Computed values

crystal; symmetry; system; functional; remark; result
Si3N4/GaN (polar faces); -; "N atom (bonded to 2 Si at 1.73 to 1.74 Å and 1 Ga at 1.88 Å; 0.0 Å from the defect's centre; 1.1 Å into the amorphous Si3N4 from the interface at the Ga face (0001) of GaN) at an N dangling bond (backed by two Si and one Ga) (charge -1; 1.1 Å into the amorphous Si3N4 from the interface at the Ga face (0001) of GaN) in a stack"; PBEsol ΔSCF on HSE06 geometries; "atoms' shifts narrowly missed their lab check; one small model of the interface"; "N 1s BE shift vs. the same atom without the defect -2.13 eV; N 1s core-level shift in the initial-state approximation, with respect to the same atom in the absence of the defect -1.91 eV; final-state component of the N 1s CLS vs. the same atom in the defect-free cell -0.22 eV"
bare W(110) surface; -; "N atom (in C8H24N4Ta; bonded to 2 C and Ta, and to W of the surface; one of 3 alike) of reacted Ta(NMe2)5 (split into C8H24N4Ta (on W) and C2H6N (on W)), at a coverage of 0.88/nm²"; r2SCAN ΔSCF on r2SCAN+rVV10 geometries; "not checked against measurements; other products may be lower"; "core-level N 1s binding-energy shift (relative to N bonded to 2 C and Ta in gaseous Ta(NMe2)5, a mean over 5 such atoms, after adding the adsorbate-free surface's work function) 0.62 eV; initial-state part of the N 1s shift (relative to N bonded to 2 C and Ta in gaseous Ta(NMe2)5, a mean over 5 such atoms, after adding the adsorbate-free surface's work function) 2.68 eV; final-state (screening) part of the N 1s shift (relative to N bonded to 2 C and Ta in gaseous Ta(NMe2)5, a mean over 5 such atoms, after adding the adsorbate-free surface's work function) -2.06 eV"
silicon (100) surface in the 2×1 reconstruction with one fluorine atom bonded to each dimer atom; -; "N atom (bonded to 2 C and Zr; one of 3 alike) of intact adsorbed Zr(NMe2)4, at a coverage of 0.85/nm²"; HSE06 ΔSCF on r2SCAN+rVV10 geometries; "not checked against measurements; at best metastable, as a reacted form is lower"; nitrogen 1s binding energy minus that of nitrogen bonded to 2 carbon atoms and one zirconium atom in gaseous Zr(NMe2)4 0.75 eV
bare Al(111) surface; -; N atom (bonded to O and N) of intact adsorbed N2O, at a coverage of 0.91/nm²; RPBE ΔSCF on r2SCAN+rVV10 geometries; "not checked against measurements; at best metastable, as a reacted form is lower"; core-level N 1s binding-energy shift (relative to N bonded to N and O in gaseous N2O, after adding the adsorbate-free surface's work function) -9.48 eV
ZB InP; -; nitrogen atom occupying a phosphorus lattice site adjacent to an oxygen atom occupying a phosphorus lattice site, charge +1, atom: N with 4 In at 2.19 to 2.28 Å, part of the defect; r2SCAN ΔSCF; "such values missed their lab check; one k-point can split like atoms by about 0.3 eV"; "N 1s core-level shift with respect to N_P in the 0 charge state 0.35 eV; initial-state component of the N 1s XPS chemical shift, referenced to nitrogen substituting for phosphorus in the 0 charge state 0.36 eV; final-state contribution to the N 1s core-level shift relative to N on the P site in charge state 0 -0.01 eV"
bare wurtzite ZnO(10-10); -; "N atom (in H3N2; bonded to H and N, and to Zn of the surface) of the adsorbed product of the step N2H4 → NHNH2* + H* (N2H4 dissociates at a bond to H), coverage 0.75 per nm²"; r2SCAN ΔSCF on r2SCAN+rVV10 geometries; "not checked against measurements; the product may have lower forms"; "chemical shift ΔE_b of the nitrogen 1s binding energy relative to nitrogen bonded to 2 hydrogen atoms and to nitrogen in N2H4 vapour -2.58 eV; initial-state N 1s CLS vs. N with 2 H and one N as nearest neighbors in N2H4 vapor -0.17 eV; N 1s BE shift due to final-state effects (ref. N bound to 2 H and N in N2H4 vapour) -2.41 eV"
bare, unpassivated (10-10) GaN; -; N atom (bonded to 2 C, and to Ga of the surface) of intact adsorbed pyridine, at a coverage of 1.01/nm²; r2SCAN ΔSCF on r2SCAN+rVV10 geometries; "not checked against measurements; less sure, as electrons probably drifted into a level that the hole pulls down"; "core-level N 1s binding-energy shift relative to N bonded to 2 C in gaseous pyridine 0.95 eV; final-state (screening) part of the N 1s shift (relative to N bonded to 2 C in gaseous pyridine) -1.77 eV"
alpha-SnO; -; nitrogen atom occupying an oxygen lattice site adjacent to the oxygen vacancy, charge -1, atom: N with 4 Sn at 2.15 to 2.20 Å and 3 O at 2.77 to 2.78 Å, part of the defect; PBEsol ΔSCF on r2SCAN geometries; such values missed their lab check; N 1s core-level shift with respect to N_O in the -1 charge state 0.12 eV
Ru(0001) slab with H adatoms in threefold fcc sites at full monolayer coverage; -; "N atom (in C8H23N2Si; bonded to H, 2 C and Si) of reacted SiH2(NEt2)2 (turned into C8H23N2Si (with H from the slab, on Ru)), at a coverage of 0.63/nm²"; RPBE ΔSCF on r2SCAN+rVV10 geometries; "not checked against measurements; other products may be lower"; core-level N 1s binding-energy shift (relative to N bonded to 2 C and Si in gaseous SiH2(NEt2)2, after adding the adsorbate-free surface's work function) 2.22 eV
clean monoclinic HfO2(-111) slab; -; "N atom (in C6H4N3; bonded to C and N, and to Hf of the surface) of reacted benzotriazole (split into C6H4N3 (on Hf) and H (on O)), at a coverage of 0.76/nm²"; r2SCAN ΔSCF on r2SCAN+rVV10 geometries; "not checked against measurements; other products may be lower"; "core-level N 1s binding-energy shift (relative to N bonded to N and C in gaseous benzotriazole) -0.77 eV; initial-state part of the N 1s shift (relative to N bonded to N and C in gaseous benzotriazole) 0.86 eV; final-state (screening) part of the N 1s shift (relative to N bonded to N and C in gaseous benzotriazole) -1.63 eV"
amorphous SiO2 with 4.1 F per nm²; -; N atom (bonded to H, C and N) of intact adsorbed 1,2,4-triazole, coverage 0.69 per nm²; HSE06 ΔSCF on r2SCAN+rVV10 geometries; "not checked against measurements; one small patch, and a learned potential made the glass; the surface is metastable, as it has a lower form"; core-level N 1s binding-energy shift (relative to N bonded to H, C and N in gaseous triazole) 0.88 eV
hydroxylated monoclinic ZrO2(-111), with 4.5 bridging OH per nm²; -; "N atom (bonded to 2 C and Ti, and to Zr of the surface; N-C 1.47 Å, N-Ti 2.00 Å, N-surface Zr 2.44 Å) of intact adsorbed Ti(NMe2)4, coverage 0.75 per nm²"; PBEsol ΔSCF on r2SCAN+rVV10 geometries; "not checked against measurements; a bond of the surface opens"; N 1s CLS vs. N bonded to 2 C and Ti in gaseous tetrakis(dimethylamido)titanium(IV) 0.05 eV
AlN(0001) with 0.75 ML OH and 0.25 ML H2O together capping every top Al atom; -; "N atom (in C8H26HfN4; bonded to 2 C and Hf; one of 2 alike) of reacted Hf(NMe2)4 (turned into C8H26HfN4 (with H2 from the slab, on O)), at a coverage of 1.00/nm²"; r2SCAN ΔSCF on r2SCAN+rVV10 geometries; "not checked against measurements; the slab has an unscreened polarization field; the surface is metastable, as it has a lower form; other products may be lower"; "N 1s core-electron binding energy shift (ΔCEBE) relative to N coordinated by 2 C and one Hf in the free TDMAH molecule 0.68 eV; ΔBE_initial(N 1s) relative to N bound to 2 C and Hf in gas-phase TDMAHf 1.59 eV; final-state relaxation part of the N 1s chemical shift relative to N bonded to 2 C and one Hf in an isolated Hf(NMe2)4 molecule -0.91 eV"
bare (0001) surface of α-Al2O3; -; "N atom (bonded to 2 C and Ta, and to Al of the surface; N-C 1.48 to 1.49 Å, N-Ta 2.44 Å, N-surface Al 1.94 Å) of intact adsorbed Ta(NMe2)5, at a coverage of 0.73/nm²"; HSE06 ΔSCF on r2SCAN+rVV10 geometries; "not checked against measurements; partly dissociated, with a bond stretched by over 18%; at best metastable, as a reacted form is lower"; core-level N 1s binding-energy shift relative to N bonded to 2 C and Ta in gaseous Ta(NMe2)5, a mean over 5 such atoms 0.57 eV
clean β-Ga2O3(010) slab; -; "N atom (bonded to 2 C and Hf, and to Ga of the surface; N-C 1.49 to 1.50 Å, N-Hf 2.20 Å, N-surface Ga 2.02 Å) of intact adsorbed HfCp(NMe2)3, at a coverage of 0.73/nm²"; PBEsol ΔSCF on r2SCAN+rVV10 geometries; "not checked against measurements; the surface is metastable, as it has a lower form; partly dissociated, with a bond stretched by over 18%; a bond of the surface opens"; core-level N 1s binding-energy shift relative to N bonded to 2 C and Hf in gaseous HfCp(NMe2)3, a mean over 3 such atoms 1.84 eV
SiO2/Si3N4; -; "N atom (bonded to 3 Si at 1.71 to 1.76 Å; 6.6 Å from the defect's centre; 2.9 Å into the amorphous Si3N4 from the interface) at interstitial O (charge -2; 0.8 Å into the amorphous SiO2 from the interface) in a stack"; HSE06 ΔSCF; "atoms' shifts narrowly missed their lab check; one small model of the interface; atoms move off their sites; not converged with the cell's size"; nitrogen 1s binding energy minus its average over the interior of the amorphous Si3N4 lacking the defect -0.84 eV
Al2SiO5-covered GaN(0001); -; "N atom (bonded to 4 Ga at 1.92 to 2.00 Å; 2.0 Å from the defect's centre; 1.5 Å into the GaN from the interface at the Ga face (0001) of GaN) at a Ga dangling bond (backed by three N) (charge 0; spin moment 1 μB; 0.8 Å into the GaN from the interface at the Ga face (0001) of GaN) in a stack"; PBEsol ΔSCF on HSE06 geometries; "atoms' shifts narrowly missed their lab check; one small model of the interface; the mean of any spin-split line"; N 1s BE shift vs. the same atom without the defect 0.02 eV
bare GaAs(110); -; N atom (bonded to 2 C and Hf, and to Ga of the surface) of intact adsorbed HfCp(NMe2)3, coverage 0.74 per nm²; r2SCAN ΔSCF on r2SCAN+rVV10 geometries; not checked against measurements; "core-level N 1s binding-energy shift relative to N bonded to 2 C and Hf in gaseous HfCp(NMe2)3, a mean over 3 such atoms 0.60 eV; initial-state term of the N 1s BE shift, ref. N bonded to 2 C and Hf in gaseous HfCp(NMe2)3 (average of 3 such atoms) 2.23 eV; final-state contribution to the N 1s core-level shift vs. N bonded to 2 C and Hf in gas-phase HfCp(NMe2)3, averaged over 3 such atoms -1.63 eV"
(0001)-oriented β-Si3N4 with surface concentrations of 6.0 × 10¹⁴ NH2/cm² and 6.0 × 10¹⁴ NH/cm²; -; "N atom (in H8NSi3; bonded to 3 Si) of the adsorbed product of the step N-H* + SiH3(NSi2H6) → N-SiH2(NSi2H6)* + H2, at a coverage of 0.67/nm²"; HSE06 ΔSCF on r2SCAN+rVV10 geometries; "not checked against measurements; the product may have lower forms"; XPS chemical shift of N 1s vs. N bonded to 3 Si in SiH3(NSi2H6)(g) -1.60 eV
orthorhombic Hf0.5Zr0.5O2 slab between the (111) surfaces of two TiN electrodes; -; "N atom (bonded to 2 Ti at 2.10 to 2.16 Å and 3 Zr at 2.16 to 2.26 Å; 2.4 Å from the defect's centre; 1.3 Å outside the electrode's outer plane that the polarization points towards) at a Ti vacancy (in the electrode's outer plane that the polarization points towards) in a stack"; r2SCAN ΔSCF; "atoms' shifts narrowly missed their lab check; one small model of the interface; atoms move off their sites; the stack's own moments are left out"; N 1s BE shift vs. the same atom without the defect -0.57 eV
bare cubic TaN(100), distorted; -; "N atom (in C12H30N4W; bonded to 2 C and W, and to Ta of the surface) of reacted W(NtBu)2(NMe2)2 (split into C10H24N3W (on N and Ta) and C2H6N (on Ta)), coverage 0.65 per nm²"; r2SCAN ΔSCF on r2SCAN+rVV10 geometries; "not checked against measurements; the thin slab distorts; the surface is metastable, as it has a lower form; the slab is probably too thin, so it may be 0.4 eV off; other products may be lower"; "core-level N 1s binding-energy shift (relative to N bonded to 2 C and W in gaseous W(NtBu)2(NMe2)2, after adding the adsorbate-free surface's work function) -1.29 eV; initial-state part of the N 1s shift (relative to N bonded to 2 C and W in gaseous W(NtBu)2(NMe2)2, after adding the adsorbate-free surface's work function) 0.51 eV; final-state (screening) part of the N 1s shift (relative to N bonded to 2 C and W in gaseous W(NtBu)2(NMe2)2, after adding the adsorbate-free surface's work function) -1.80 eV"
2H-MoS2; P6_3/mmc, No. 194; nitrogen atom occupying a sulfur lattice site adjacent to a titanium atom occupying a molybdenum lattice site, 2H polytype, at the measured lattice, charge -1, atom: N with 1 Ti at 1.97 Å and 2 Mo at 1.98 Å, part of the defect; HSE06 ΔSCF on r2SCAN geometries; such values missed their lab check; N 1s core-level shift with respect to N_S in the -1 charge state 0.01 eV
p(2×2) asymmetric-dimer reconstruction of clean Ge(100); -; "N atom (bonded to 2 C and Ti; one of 2 alike) of intact adsorbed Ti(NMe2)4, at a coverage of 0.78/nm²"; PBEsol ΔSCF on r2SCAN+rVV10 geometries; "not checked against measurements; less sure, as electrons probably drifted into a level that the hole pulls down"; N 1s CLS vs. N bonded to 2 C and Ti in gaseous tetrakis(dimethylamido)titanium(IV) 0.08 eV
coherent epitaxial film of Al0.25Ga0.75N on the (0001) surface of GaN; -; "N atom (bonded to 4 Ga at 1.91 to 1.96 Å; 3.2 Å from the defect's centre; 1.6 Å into the GaN from the interface at the Ga face (0001) of GaN) at an N vacancy with added O (charge +1; 1.6 Å into the GaN from the interface at the Ga face (0001) of GaN) in a stack"; HSE06 ΔSCF; "atoms' shifts narrowly missed their lab check; one small model of the interface; the alloy is an ordered stand-in"; N 1s BE shift vs. the same atom without the defect 0.48 eV